Computed values

Crystal & Case & Method & Remark & Distance of the departing hydrogen atom from the attacked silicon atom [Å] & r(Si_attacked–Br_molecule) [Å] & Distance between the Br of the molecule and the transferred H [Å] & Distance between the leaving H and the transferred H [Å] \\
\hline
hydrogenated amorphous silicon, with 10% H (modelled as H12Si108) & reaction Si-H + HBr → Si-Br + H2 of one molecule with one Si-H bond, at one 1.49 Å bond picked for a low transition state, with the attacked Si bonded to H at 1.49, Si at 2.32, Si at 2.32 and Si at 2.35 Å, and the leaving H to 1 Si, with the molecule beside it, before it reacts & r²SCAN+rVV10 & a learned potential made the glass & 1.49 & 3.94 & 1.49 & 2.30 \\